DFT results

At the rev-vdW-DF2 level, substitutional N at the Ti site 4.2 Å below the Al-terminated γ-TiAl(110) surface (Miller indices in the 4-atom cell setting, N relaxes out of the substitutional position) shows a height h of N above the top atoms of the bare surface of -2.77 Å, a N offset from the lattice site of 1.92 Å, a shortest N–Ti distance of 1.99 Å, a shortest N–Al distance of 2.00 Å, an atoms-in-molecules (AIM) charge of nitrogen of -2.02 e and a max. host atom displacement of 0.12 Å.

At the rev-vdW-DF2 level, the N adatom on Ir(111) (1.7 N/nm², most stable site) shows a height h of N above the top atoms of the bare surface of 1.13 Å, a shortest N–Ir distance of 1.96 Å and an atoms-in-molecules (AIM) charge of nitrogen of -0.69 e.

According to rev-vdW-DF2, N in place of one W atom 3.1 Å below the W(100) surface (N relaxes off the site) has a height h of N above the top atoms of the bare surface of -4.37 Å, a N offset from the lattice site of 1.30 Å, a shortest N–W distance of 2.05 Å, an atoms-in-molecules (AIM) charge of nitrogen of -1.38 e and a max. host atom displacement of 0.19 Å.

According to rev-vdW-DF2, atomic nitrogen incorporated interstitially just below the Al-terminated (110) facet of Al3Ta (energetically most favourable site 2.15–4.3 Å into the slab, at 1.4 N atoms per square nanometre) has a height h of N above the top atoms of the bare surface of -3.91 Å, a shortest N–Al distance of 1.98 Å, a shortest N–Ta distance of 2.09 Å and an atoms-in-molecules (AIM) charge of nitrogen of -2.52 e.

According to rev-vdW-DF2, substitutional N at a top-layer Si site of Ni/Si-terminated NiSi(010) (off-site relaxation of N, indices for a cell with b < a < c) (remark: a host atom moved far off its site; metastable, as a structure with a displaced host atom lies lower) has a height h of N above the top atoms of the bare surface of -0.03 Å, a N offset from the lattice site of 2.22 Å, a shortest N–Si distance of 1.72 Å, a shortest N–Ni distance of 1.80 Å, an atoms-in-molecules (AIM) charge of nitrogen of -1.40 e and a max. host atom displacement of 1.24 Å.

According to rev-vdW-DF2, substitutional N at the Zr site 4.3 Å below the Si-terminated ZrSi2(021) surface (axes c < a < b, N relaxes off the site) has a height h of N above the top atoms of the bare surface of -2.90 Å, a N offset from the lattice site of 1.81 Å, a shortest N–Si distance of 1.81 Å, a shortest N–Zr distance of 2.20 Å, an atoms-in-molecules (AIM) charge of nitrogen of -2.15 e and a max. host atom displacement of 0.40 Å.

According to rev-vdW-DF2, the Si-terminated C54-TiSi2(111) surface with one Si atom at 3.1 Å depth replaced by N (a < b < c setting, N relaxes off-site) (remark: the clean surface is partly reconstructed; a host atom moved far off its site) has a height h of N above the top atoms of the bare surface of -3.66 Å, a N offset from the lattice site of 1.00 Å, a shortest N–Si distance of 1.92 Å, a shortest N–Ti distance of 1.98 Å, an atoms-in-molecules (AIM) charge of nitrogen of -1.69 e and a max. host atom displacement of 1.24 Å.

At the rev-vdW-DF2 level, the transition state for diffusion of N into the Rh(111) surface (the most weakly bound atom of an adsorbed layer of 10.6 N atoms/nm² (6 per cell), with the others left on the surface, between its most stable site on the surface and that up to 2.15 Å deep) (remark: the saddle leads to a state with a displaced host atom) shows a height h of N above the top atoms of the bare surface of 0.28 Å, a shortest N–Rh distance of 1.86 Å, a distance from N to its nearest N neighbor in the adlayer of 2.51 Å and an atoms-in-molecules (AIM) charge of nitrogen of -0.71 e.

At the rev-vdW-DF2 level, subsurface interstitial N under the Al-terminated RuAl(100) surface (1.4 N atoms/nm², most stable site 2.15 to 4.3 Å deep) shows a height h of N above the top atoms of the bare surface of -4.24 Å, a shortest N–Al distance of 1.82 Å, a shortest N–Ru distance of 2.12 Å and an atoms-in-molecules (AIM) charge of nitrogen of -1.65 e.

At the rev-vdW-DF2 level, atomic N on the Si-terminated tetragonal WSi2(112) surface (1.2 N/nm², most stable site) shows a height h of N above the top atoms of the bare surface of 0.39 Å, a shortest N–Si distance of 1.73 Å, a shortest N–W distance of 2.16 Å and an atoms-in-molecules (AIM) charge of nitrogen of -1.91 e.

According to rev-vdW-DF2, N in place of one Al atom in the top plane of the Al/Sc-terminated Al3Sc(111) surface (N relaxes off the site) has a height h of N above the top atoms of the bare surface of -1.41 Å, a N offset from the lattice site of 2.30 Å, a shortest N–Al distance of 1.96 Å, a shortest N–Sc distance of 2.07 Å, an atoms-in-molecules (AIM) charge of nitrogen of -2.30 e and a max. host atom displacement of 0.16 Å.

According to rev-vdW-DF2, the transition state for diffusion of N into the Al-terminated θ-CuAl2(001) surface (N coverage 9.6 nm⁻² (7 per cell), least strongly bound atom between its lowest-energy surface and subsurface (depth ≤ 2.15 Å) sites, others stay on the surface) (remark: the layer reconstructs the surface, and other reconstructions may be lower; a whole plane shifted sideways, so it may depend on the slab's size) has a height h of N above the top atoms of the bare surface of -0.55 Å, a shortest N–Al distance of 1.87 Å, a distance from N to its nearest N neighbor in the adlayer of 2.73 Å and an atoms-in-molecules (AIM) charge of nitrogen of -2.09 e.

According to rev-vdW-DF2, atomic nitrogen incorporated interstitially just below the Si-terminated (10-12) facet of TaSi2 (energetically most favourable site up to 2.15 Å into the slab, at 1.0 N atoms per square nanometre) has a height h of N above the top atoms of the bare surface of -1.40 Å, a shortest N–Si distance of 1.75 Å, a shortest N–Ta distance of 2.17 Å and an atoms-in-molecules (AIM) charge of nitrogen of -2.07 e.

At the rev-vdW-DF2 level, the transition state for diffusion of N into the Si-terminated IrSi(011) surface (axes b < a < c, 1.3 N atoms/nm², between its most stable site on the surface and that up to 2.15 Å deep) (remark: a whole plane shifted sideways, so it may depend on the slab's size) shows a height h of N above the top atoms of the bare surface of -2.05 Å, a shortest N–Si distance of 1.80 Å, a shortest N–Ir distance of 2.10 Å and an atoms-in-molecules (AIM) charge of nitrogen of -1.72 e.

At the rev-vdW-DF2 level, N in place of one Ti atom 0.2 Å below the TiN(100) surface (N displaced from the lattice site after relaxation) (remark: metastable, as the impurity lies over 1 eV lower away from the site) shows a height h of N above the top atoms of the bare surface of 0.04 Å, a N offset from the lattice site of 1.24 Å, a distance from the N atom to its nearest N neighbor of 1.31 Å, an atoms-in-molecules (AIM) charge of nitrogen of -0.58 e and a max. host atom displacement of 0.50 Å.

According to rev-vdW-DF2, the Si-terminated NiSi2(111) surface with one Si atom at 3.0 Å depth replaced by N (N displaced from the lattice site after relaxation) has a height h of N above the top atoms of the bare surface of -0.99 Å, a N offset from the lattice site of 2.36 Å, a shortest N–Si distance of 1.76 Å, a shortest N–Ni distance of 1.94 Å, an atoms-in-molecules (AIM) charge of nitrogen of -2.05 e and a max. host atom displacement of 0.79 Å.

According to rev-vdW-DF2, N in place of one Mo atom 0.7 Å below the stepped Mo(321) surface (N relaxes off the site) (remark: metastable, as the impurity lies lower away from the site) has a height h of N above the top atoms of the bare surface of -1.00 Å, a N offset from the lattice site of 1.27 Å, a shortest N–Mo distance of 2.04 Å, an atoms-in-molecules (AIM) charge of nitrogen of -1.26 e and a max. host atom displacement of 0.24 Å.

According to rev-vdW-DF2, substitutional N at the Si site 2.1 Å below the Sc-terminated ScSi(010) surface (axes c < a < b) (remark: run without spin, though it may be magnetic) has a height h of N above the top atoms of the bare surface of -2.82 Å, a N offset from the lattice site of 0.74 Å, a shortest N–Sc distance of 2.06 Å, an atoms-in-molecules (AIM) charge of nitrogen of -1.73 e and a max. host atom displacement of 0.37 Å.

At the rev-vdW-DF2 level, the transition state for diffusion of N into the Si-terminated hexagonal MoSi2(10-11) surface (1.4 N atoms/nm², between its most stable site on the surface and that up to 2.15 Å deep) shows a height h of N above the top atoms of the bare surface of -0.67 Å, a shortest N–Si distance of 1.77 Å, a shortest N–Mo distance of 2.13 Å and an atoms-in-molecules (AIM) charge of nitrogen of -1.75 e.